Sc5CuS8 [#216] / BLYP (remark: doubtful: it includes the strain energy of another functional's geometry) / heat of formation: -1.79 eV per atom
ZrTa3Ga2 [#42] / PET-OMAD-S (machine-learned potential) / heat of formation: -0.31 eV per atom
Nb12AlSi5C6 [#189] / PBEsol / heat of formation: -0.65 eV per atom
GaS (gallium(II) sulfide) [#140] / r²SCAN / heat of formation: -0.54 eV per atom; vs measured: GaS (P63/mmc): formation enthalpy = -209.2 kJ/mol (298 K)
Co6NiCu3 [#156] / r²SCAN+rVV10 / heat of formation: 0.06 eV per atom
TaNbVW [#216] / r²SCAN / heat of formation: -0.01 eV per atom
Zr3PtPd2Zn3 [#189] / LDA (remark: doubtful: it includes the strain energy of another functional's geometry) / heat of formation: -0.65 eV per atom
FeCoRh2As4 [#9] / optPBE-vdW (remark: doubtful: it includes the strain energy of another functional's geometry) / heat of formation: -0.27 eV per atom